Formula & Space group & Case & Theory & Result \\
\hline
BeMg2Te3 & Cmc21 & - & r²SCAN & strong-absorption onset (α = 10 μm⁻¹) 3.842 eV; optical reflectivity at a wavelength of 589 nm 19.50 %; real part of the complex refractive index at 589 nm 2.582; extinction coefficient κ (λ = 193 nm) 2.414 \\
TiVWCo9 & R3m & (11-20) in-plane biaxial strain of -2.4% & r²SCAN & atomic volume 10.6 Å^3/atom \\
Zn4ScAlO7 & P63/mmc & - & r²SCAN & atomic volume 11.3 Å^3/atom \\
ZrTiSn2Se2 & P4mm & at a pressure of 2 GPa & r²SCAN & calculated energy gap 0.00 eV \\